Crystal; Space group; System; Method; Remark; Substitutional energy [eV]
titanium diselenide; -; As at the Se position in a sheet, 1 in 24; PET-OMat-S (machine-learned potential); -; 1.5
Co2HfSi2; I4/mmm; Y substituting for Hf, 1 in 5; r²SCAN+SOC; -; -0.2
Zr3Au3Cu2; P-62m; Hf substituting for Zr, 1 in 9; PET-OMAD-S (machine-learned potential); -; 0.1
4H-SiC; P63mc; Sn substituting for C (site 2 of 2), 1 in 36; r²SCAN+D3(BJ)-ATM; doubtful: the cell isn't fully relaxed; 8.7